| formula | symmetry | theory | result |
|---|---|---|---|
| CrNi2Rh intermetallic | P4/mmm | DFT-r2SCAN | site moments (Cr) 2.63 μB; site moments (Ni) -0.56 μB; site moments (Rh) -0.43 μB |
| Sc3Mo | Pnma | DFT-r2SCAN | field gradient Vzz (Mo) -5.92 ×10²¹ V/m²; field gradient's asymmetry (Mo) 0.92; quadrupole coupling size (Mo) 3.15 MHz; highest NQR line (Mo) 0.843 MHz |
| Ca3Cu2Au9 intermetallic | Immm | DFT-r2SCAN | resistivity times mean free path along worst axis 30.3 ×10⁻¹⁶ Ω m² |
| iridium niobium silicide Ir2NbSi | Cmcm | DFT-r2SCAN | reflectance (450 nm) 54 %; reflectance (550 nm) 56 %; reflectance (633 nm) 58 %; reflectance (650 nm) 58 % |
| Ta2Nb2Rh intermetallic | I4/mmm | DFT-r2SCAN | permittivity at 633 nm (ε1) -14; permittivity at 633 nm (ε2) 27 |
| BiNiPuO6 | P-31c | r2SCAN+U | formation energy -1.88 eV/atom |
| ordered CaTe0.5S0.5 | R-3m | r2SCAN+rVV10 | mean electron effective mass 0.40 m_e |
| calcium iron iridium oxide Ca2FeIrO6 | C2/m | r2SCAN+U | resistivity times mean free path along worst axis 33.4 ×10⁻¹⁶ Ω m²; spin polarisation of current -100 % |
| titanium indium carbide Ti2InC | R-3m | DFT-r2SCAN | mean Bader charge (Ti) 1.48 e; mean Bader charge (In) -0.84 e; mean Bader charge (C) -2.13 e |
| iridium gallium germanide IrGaGe2 | Cmcm | DFT-r2SCAN | plasma frequency 3.21 eV; rms Fermi velocity 5.86 ×10⁵ m/s; resistivity times mean free path 32.6 ×10⁻¹⁶ Ω m²; lowest plasma frequency 1.78 eV; highest plasma frequency 3.98 eV; resistivity times mean free path along best axis 24.5 ×10⁻¹⁶ Ω m² |
| BaInGa2Sn intermetallic | Imm2 | DFT-r2SCAN | shear modulus 18.1 GPa; Young's modulus 48.0 GPa; Poisson ratio 0.32; density 6.29 g/cm³; hydrostatic bulk modulus 45.4 GPa; universal anisotropy index 3.3 |
| molybdenum manganese phosphide MoMn2P | Cmcm | DFT-r2SCAN | formation energy -0.39 eV/atom |
| cobalt selenide Co7Se8 | P3_121 | DFT-r2SCAN | formation energy -0.25 eV/atom |
| P2 Pd8 Sb1 | C2/m | DFT-r2SCAN | states at the Fermi level per eV per atom of its element (Pd 4d) 0.23; states at the Fermi level per eV per atom of its element (Sb 5s) 0.069; states at the Fermi level per eV per atom of its element (Sb 5p) 0.35; states at the Fermi level per eV per atom of its element (P 3p) 0.38 |
| Zr2Ni3CuIn2 | P3m1 | DFT-r2SCAN | volume 16.1 Å³/atom |
| La6RhIr2Au intermetallic | R3 | DFT-r2SCAN | colour CIELAB (L*) 72; colour CIELAB (a*) 3; colour CIELAB (b*) -1; colour CIELAB (C*) 3 |
| lanthanum titanium tantalum oxide LaTiTaO6 | Pna2_1 | DFT-r2SCAN | cohesive energy with spin-orbit coupling 7.15 eV/atom |
| rubidium plutonium oxide Rb3Pu2O7 | I4/mmm | DFT-HSE06 | calculated band gap 0.00 eV |
| Ni15CuSn4 intermetallic | P4/mmm | DFT-r2SCAN | net magnetic moment 0.15 μB/atom |
| sodium cerium titanium chloride Na2CeTiCl8 | P2/m | r2SCAN+U+rVV10 | electron density of states mass 7.5 m_e; effective density of conduction states at 300 K 5.2e+20 per cm³; distance to the next conduction band of its spin 0.01 eV; distance to the conduction bottom of the other spin 0.63 eV; hole density of states mass 23 m_e; effective density of valence states at 300 K 2.7e+21 per cm³ |
| FrBaAs | Pnma | r2SCAN+rVV10 | mean Bader basin volume (Fr) 44.0 Å³; mean Bader basin volume (Ba) 30.9 Å³; mean Bader basin volume (As) 48.6 Å³ |
| Sr(ClO3)2 | Fdd2 | DFT-r2SCAN | mean Bader charge (Sr) 1.74 e; mean Bader charge (Cl) 2.24 e; mean Bader charge (O) -1.04 e |
| Cu6GaSn | Pmm2 | DFT-r2SCAN | interband ε2 (3 eV) 15; interband ε2 (5 eV) 6.8 |
| C14H30CuN8O2S2 | P-1 | DFT-HSE06 | sizes of the largest moments within atomic spheres (Cu) 0.67 μB |